Relaxed structures from a DFT study of the aqueous cleavage of the Si-N bond of Si(OH)3-NHSi(OH)3 (a cluster model of silicon nitride) by H2F3⁻; 3 further explicit waters

They can include metastable forms and fragments. Learned potentials proposed many of the starting structures.

The reactants' complex (3 F, 15 H, 1 N, 9 O and 2 Si atoms, charge -1, singlet), relaxed in B3LYP-D4 in a continuum of water:
30
pbc="F F F"
O 1.184 0.781 2.818
Si 0.608 1.215 1.371
O -0.985 1.506 1.325
O 1.474 2.449 0.816
N 0.901 -0.179 0.22
Si 0.065 -1.807 0.382
O 0.735 -2.747 -0.746
O -1.512 -1.499 0.238
O 0.417 -2.445 1.82
F 0.246 0.684 -2.256
F -2.366 0.109 3.191
F -0.438 -1.024 3.817
O 1.094 3.086 -1.714
O -2.251 0.107 -1.729
O 0.836 -1.696 -3.185
H 0.664 0.115 3.338
H -1.598 1.032 1.932
H 1.342 2.764 -0.131
H 1.917 -0.354 0.198
H 0.792 -2.417 -1.692
H -1.855 -0.922 -0.509
H 0.067 -2.001 2.639
H 0.682 0.175 -0.758
H -1.535 -0.432 3.511
H 0.371 3.72 -1.836
H 0.737 2.212 -2.031
H -2.635 -0.364 -2.483
H -1.345 0.388 -2.028
H 1.728 -1.71 -3.564
H 0.662 -0.745 -2.953

The products' complex (3 F, 15 H, 1 N, 9 O and 2 Si atoms, charge -1, singlet), relaxed in B3LYP-D4 in a continuum of water:
30
pbc="F F F"
O 2.94 0.107 -2.573
Si 1.672 0.574 -1.669
O 0.521 -0.512 -1.974
O 1.321 2.125 -1.882
N 2.145 0.369 0.076
Si -2.444 0.468 0.224
O -2.402 1.98 -0.315
O -1.944 -0.588 -0.924
O -1.629 0.272 1.612
F -4.006 0.155 0.496
F -0.273 3.316 -0.396
F -0.716 -1.999 2.089
O 0.588 2.012 1.756
O -1.794 -3.052 -0.015
O 1.668 -2.196 1.064
H 3.705 0.693 -2.674
H 0.756 -2.137 1.466
H 0.663 2.633 -1.284
H 1.575 0.975 0.725
H -1.547 2.522 -0.354
H -1.942 -1.561 -0.662
H -1.251 -0.652 1.84
H 3.126 0.622 0.246
H 1.584 -2.844 0.348
H 2.017 -0.622 0.416
H -0.183 1.415 1.864
H -2.651 -3.454 0.195
H -0.394 -0.476 -1.593
H 0.301 2.625 1.036
H -1.406 -2.769 0.861

An intermediate (3 F, 15 H, 1 N, 9 O and 2 Si atoms, charge -1, singlet), relaxed in B3LYP-D4 in a continuum of water:
30
pbc="F F F"
O -0.149 -1.943 -2.821
Si -0.586 -1.644 -1.28
O -0.062 -2.812 -0.284
O -2.195 -1.433 -1.255
N 0.201 -0.108 -0.8
Si 2.198 0.15 -0.748
O 2.404 -0.818 0.565
O 2.163 -0.512 -2.291
O 1.808 1.762 -0.469
F 3.861 0.482 -0.859
F 0.475 -1.871 2.028
F -2.905 -0.253 0.911
O -2.379 2.217 0.077
O -0.102 2.213 1.618
O -1.074 -0.063 2.529
H 0.763 -1.622 -2.994
H -0.619 0.803 2.266
H -2.56 -1.019 -0.415
H -0.171 0.194 0.105
H 1.655 -1.172 1.1
H 3.029 -0.556 -2.724
H 2.58 2.344 -0.406
H -0.128 0.623 -1.442
H -1.874 -0.174 1.862
H -2.672 1.316 0.365
H -3.102 2.813 0.324
H -0.9 2.368 1.053
H 0.105 -2.563 0.671
H -0.4 -0.846 2.339
H 0.636 2.122 0.976

An intermediate (3 F, 15 H, 1 N, 9 O and 2 Si atoms, charge -1, singlet), relaxed in B3LYP-D4 in a continuum of water:
30
pbc="F F F"
O -0.864 0.367 -2.046
Si -0.733 -1.142 -1.421
O -0.102 -2.244 -2.44
O -2.165 -1.675 -0.911
N 0.428 -0.974 -0.069
Si 2.277 -0.251 -0.411
O 2.673 -0.448 1.179
O 2.409 -1.512 -1.507
O 1.488 1.162 -0.881
F 3.805 0.362 -0.79
F 0.716 -0.954 3.026
F -2.973 -0.35 1.059
O -2.734 1.874 -0.396
O -0.349 2.429 0.937
O -1.125 0.476 2.628
H -0.071 0.922 -1.867
H -0.782 1.246 2.092
H -2.563 -1.176 -0.115
H 0.543 -1.887 0.387
H 1.982 -0.681 1.835
H 3.249 -1.541 -1.989
H 2.075 1.86 -1.211
H 0 -0.375 0.644
H -1.856 0.08 2.054
H -2.927 1.09 0.177
H -2.253 1.483 -1.15
H -1.198 2.362 0.436
H 0.879 -2.22 -2.439
H -0.147 -0.318 2.855
H 0.316 2.037 0.334

An intermediate (3 F, 15 H, 1 N, 9 O and 2 Si atoms, charge -1, singlet), relaxed in B3LYP-D4 in a continuum of water:
30
pbc="F F F"
O -2.783 -1.505 -2.402
Si -1.371 -0.971 -1.727
O -0.322 -2.15 -2.181
O -1.051 0.469 -2.438
N -1.368 -0.891 -0.019
Si -1.451 0.371 1.164
O -0.663 -0.722 2.368
O -0.128 1.453 1.275
O -2.689 0.592 2.277
F -2.215 1.449 0.06
F 2.097 1.03 2.026
F 1.115 -2.194 1.898
O 0.628 2.248 -1.226
O 2.785 0.688 -0.597
O 1.944 -1.999 -0.702
H -3.559 -0.935 -2.304
H 0.539 -2.138 -1.683
H -0.449 1.117 -2
H -1.118 -1.796 0.38
H -0.67 -0.426 3.289
H 1.105 1.18 1.74
H -3.359 1.221 1.974
H 0.307 -1.498 2.127
H 3.7 0.903 -0.835
H 0.004 1.989 0.458
H 0.81 3.092 -1.664
H 2.726 0.811 0.376
H 1.498 1.791 -1.119
H 2.281 -1.076 -0.745
H 1.652 -2.103 0.231

An intermediate (3 F, 15 H, 1 N, 9 O and 2 Si atoms, charge -1, singlet), relaxed in B3LYP-D4 in a continuum of water:
30
pbc="F F F"
O 2.669 -2.326 -2.004
Si 1.635 -1.279 -1.275
O 1.161 -0.332 -2.526
O 2.362 -0.372 -0.111
N 0.37 -2.128 -0.494
Si -0.899 -1.723 0.621
O -1.983 -0.489 0.211
O -1.013 -2.395 2.143
O 0.208 -0.362 1.369
F -0.233 1.998 2.052
F -1.936 -2.925 0.01
F 2.781 2.088 -0.473
O -2.864 1.527 2.025
O -0.925 1.244 -1.647
O 0.548 2.837 -0.133
H 3.102 -2.996 -1.455
H 0.398 0.264 -2.338
H 0.241 2.538 0.808
H 0.123 -2.977 -1.006
H -2.797 -0.837 -0.185
H -0.491 -1.936 2.815
H 2.6 0.594 -0.299
H -0.067 0.578 1.658
H 1.121 -0.29 0.976
H -2.734 0.771 1.419
H -1.938 1.844 2.132
H -1.603 1.6 -2.242
H -1.399 0.667 -0.997
H 1.586 2.507 -0.286
H -0.024 2.311 -0.766

An intermediate (3 F, 15 H, 1 N, 9 O and 2 Si atoms, charge -1, singlet), relaxed in B3LYP-D4 in a continuum of water:
30
pbc="F F F"
O -0.238 -1.595 -2.414
Si -0.068 -2.053 -0.844
O 1.462 -2.569 -0.534
O -1.03 -3.382 -0.681
N -0.494 -0.718 0.128
Si -0.59 -0.534 1.84
O 0.777 -0.352 2.783
O -2.066 -0.228 2.555
O -0.468 1.378 1.62
F 1.36 2.322 -1.78
F -0.664 -2.227 2.098
F 1.779 1.843 0.441
O -0.942 1.115 -2.478
O 3.088 -0.519 0.234
O -2.216 2.243 -0.206
H -0.511 -0.66 -2.562
H 2.09 -1.845 -0.278
H -1.059 -3.766 0.209
H -0.548 0.142 -0.41
H 1.13 -1.189 3.114
H -2.548 -1.029 2.805
H 1.55 2.11 -0.764
H -1.158 1.758 1
H 0.417 1.622 1.217
H -0.088 1.587 -2.338
H -1.282 1.435 -3.328
H 3.804 -0.34 -0.393
H 2.608 0.339 0.325
H -1.856 1.905 -1.058
H -2.237 3.208 -0.304
